GdMg3 [Fm-3m] was studied in GGA-PBE, where its bulk modulus equals 38 GPa.
Within r²SCAN, GdRh2Si [Cmcm] is found to have a bulk modulus of 154 GPa.
Within r²SCAN, IrAu4Zn5 [Amm2] is found to have a bulk modulus of 146 GPa.
Within r²SCAN, Au4In3Sn5 [P-43m] is found to have a bulk modulus of 72 GPa.
Within r2SCAN+rVV10, RbTl3Br4 [Pm-3m] (spin polarisation off) is found to have a bulk modulus of 20 GPa.
Within GGA-PBE, Ti3RhB4 [Pmmm] is found to have a bulk modulus of 232 GPa.
GdRhPdSn [F-43m] was studied in GGA-PBE, where its bulk modulus equals 116 GPa.
VMoC2 [R-3m] was studied in r²SCAN, where its bulk modulus equals 334 GPa.
Within GGA-PBE, Tm5Ag12In3 [R-3m] is found to have a bulk modulus of 80 GPa.
Within r²SCAN, LaTi(BO3)2 [R-3] is found to have a bulk modulus of 149 GPa.
Within GGA-PBE, VMnFeSi [P4/nmm] is found to have a bulk modulus of 254 GPa.
Within r2SCAN+rVV10, KBi2CuS4 [Cmc21] is found to have a bulk modulus of 38 GPa.
CsTlCl3 [Fm-3m] was studied in r²SCAN, where its bulk modulus equals 20 GPa.
spinel MgSc2Se4 [Fd-3m] was studied in r2SCAN+rVV10, where its bulk modulus equals 65 GPa.
UMo2B6 [Immm] (no spin) was studied in r²SCAN, where its bulk modulus equals 264 GPa.
Within r²SCAN, Zr6CuPb [Fm-3m] is found to have a bulk modulus of 102 GPa.